tetragonal Ti₅NbBi₂(100) slab (No. 115), a half-occupied layer of Ti termination above TiNbBi and, on the other side, a half-occupied layer of Ti termination above Ti₂Bi by r²SCAN => average surface energy 1.50 J/m², average isotropic surface stress (positive = tensile) 1.6 N/m
hexagonal La₇Pt₃(101̄1) slab (No. 186), La (out of 3 La) termination above La₃Pt₂ and, on the other side, Pt termination above 2 La (out of 3 La) and 2 La by r²SCAN => average surface energy 0.91 J/m², average isotropic surface stress (positive = tensile) 0.7 N/m
monoclinic Ca₃CuIrO₆(110) slab (No. 15), O termination above Ca and, on the other side, CaO termination above O by r²SCAN => average surface energy 1.20 J/m², average isotropic surface stress (positive = tensile) 0.2 N/m
trigonal IrGe₄(0001) slab (No. 152), 2 Ge termination above Ge and, on the other side, Ge termination above Ir by r²SCAN => average surface energy 1.34 J/m², average isotropic surface stress (positive = tensile) 0.5 N/m
tetragonal ZrTi₂Al₄(110) slab (No. 139), ZrAl₂ termination above Al and, on the other side, Al termination above 2 Ti by r²SCAN => average surface energy 1.88 J/m², average isotropic surface stress (positive = tensile) 2.3 N/m
TlAlBr4 (P2/c), (001) surface, ending in half a plane of Tl over Br by r2SCAN+rVV10 => average surface energy 0.18 J/m², average isotropic surface stress (positive = tensile) -0.2 N/m
YPd2Ga3 (P6/mmm), (10-10) surface, ending in Pd over 2 Ga and, on the other side, ending in YGa over Pd by r²SCAN => average surface energy 1.23 J/m², average isotropic surface stress (positive = tensile) 1.1 N/m
tetragonal MgBeSi₂P₄(101) slab (No. 82), a half-occupied layer of Mg termination above P and Be and, on the other side, a half-occupied layer of Mg termination above P and Si by r²SCAN => average surface energy 1.22 J/m², average isotropic surface stress (positive = tensile) 1.6 N/m
tetragonal SrPdSi₃(101) slab (No. 107), Si termination above Pd and, on the other side, Sr termination above Si by r²SCAN => average surface energy 1.10 J/m², average isotropic surface stress (positive = tensile) 1.4 N/m
monoclinic Zn₃Te₂Se(133̄) slab (No. 9), Zn termination above Zn₄Te₄Se₂ by r2SCAN+rVV10 => average surface energy 0.46 J/m², average isotropic surface stress (positive = tensile) 0.4 N/m
cubic HfNiIrAl(100) slab (No. 216), NiIr termination above HfAl and, on the other side, HfAl termination above NiIr by r²SCAN => average surface energy 2.64 J/m², average isotropic surface stress (positive = tensile) 3.7 N/m
cubic Ta₃Zn₂N(100) slab (No. 213), TaN termination above Zn and, on the other side, Zn termination above Ta by r²SCAN => average surface energy 2.84 J/m², average isotropic surface stress (positive = tensile) 2.3 N/m
MnIrSi (Pnma), (001) surface, ending in Mn over Si by r²SCAN => average surface energy 2.04 J/m², average isotropic surface stress (positive = tensile) 0.4 N/m
cubic PdBe₅(100) slab (No. 216), 2 Be termination above Pd and, on the other side, Be termination above 2 Be by r²SCAN => average surface energy 2.50 J/m², average isotropic surface stress (positive = tensile) 0.9 N/m
orthorhombic Sr₄AgZn₃(001) slab (No. 25), Sr termination above Zn and Ag and, on the other side, Sr termination above Zn, Zn, Sr, Sr and Ag by r²SCAN => average surface energy 0.38 J/m², average isotropic surface stress (positive = tensile) 0.5 N/m
orthorhombic Cu2GeSe3 (Imm2), (011) surface, ending in half a plane of Cu over Se and, on the other side, ending in half a plane of Cu over Se and Cu by r²SCAN => average surface energy 0.40 J/m², average isotropic surface stress (positive = tensile) -0.1 N/m
Nd3Cu4Ge4 (Immm), (001) surface, ending in NdGe2 over Nd and, on the other side, ending in Nd over 2 Cu by r²SCAN => average surface energy 1.42 J/m², average isotropic surface stress (positive = tensile) 1.5 N/m
orthorhombic ScPdZn(010) slab (No. 63), 2 Zn termination above Pd and, on the other side, Pd termination above Sc by r²SCAN => average surface energy 1.46 J/m², average isotropic surface stress (positive = tensile) 1.1 N/m
hexagonal Ca₅Ir₃O₁₂(112̄0) slab (No. 189), 2 O termination above 2 Ca and O and, on the other side, 2 Ca termination above 2 O and O by r²SCAN => average surface energy 1.29 J/m², average isotropic surface stress (positive = tensile) -0.7 N/m
Ca6GaN5 (P63/mcm), (0001) surface, ending in half a plane of Ca over 2 N and, on the other side, ending in half a plane of Ca over GaN3 by r²SCAN (remark: The ionisation energy lies outside the usual range, so it may be wrong) => average surface energy 1.32 J/m², average isotropic surface stress (positive = tensile) 0.8 N/m
Sc4IrCu2Al (R-3m), (10-11) surface, ending in Al over Sc and, on the other side, ending in Sc over Cu, Sc and Ir by r²SCAN => average surface energy 1.68 J/m², average isotropic surface stress (positive = tensile) 1.4 N/m
rhombohedral ScRh₃Si₇(0001) slab (No. 167), Sc termination above 3 Si and, on the other side, 3 Si termination above Rh₃Si by r²SCAN => average surface energy 1.66 J/m², average isotropic surface stress (positive = tensile) 1.2 N/m
orthorhombic CaV₄O₁₀(102) slab (No. 39), a half-occupied layer of O termination above VO and O and, on the other side, O termination above O, O, V, V, a half-occupied layer of O and O by r²SCAN => average surface energy 0.54 J/m², average isotropic surface stress (positive = tensile) 0.2 N/m
orthorhombic Mn₃Al₂B₂(010) slab (No. 65), Mn termination above Al and, on the other side, Al termination above Mn by r²SCAN => average surface energy 1.89 J/m², average isotropic surface stress (positive = tensile) 3.0 N/m